DFT results

4H-SiC, Pt dopant on a Si site (PtSi), 4H polytype, charge 0, spin 1, on the hexagonal site of Si, about Cs symmetry, nucleus: C with 4 Si at 1.88 to 1.89 Å, 4.76 Å from the atom with the most spin, mean of 4 alike; HSE06 hybrid DFT (remark: the ground state is unsure); principal ¹³C hyperfine value (smallest in size) 5.85 MHz; principal ¹³C hyperfine value (middle in size) 5.89 MHz; principal ¹³C hyperfine value (largest in size) 9.20 MHz; core-polarization part of the isotropic ¹³C hyperfine coupling -0.98 MHz
C (Fd-3m), Zn on C's site, charge +1, spin 3/2, about Td symmetry, nucleus: C with 3 C at 1.50 Å and 1 Zn at 1.82 Å, with the most spin, mean of 4 alike; HSE06 hybrid DFT; principal ¹³C hyperfine value (smallest in size) 1.93 MHz; principal ¹³C hyperfine value (middle in size) 1.93 MHz; principal ¹³C hyperfine value (largest in size) 49.6 MHz; core-polarization part of the isotropic ¹³C hyperfine coupling -19.3 MHz